crystal, space group, functional, atomic volume [Å³ per atom]
Nb1 P4 Sc3, Pm-3m, DFT (r2SCAN), 18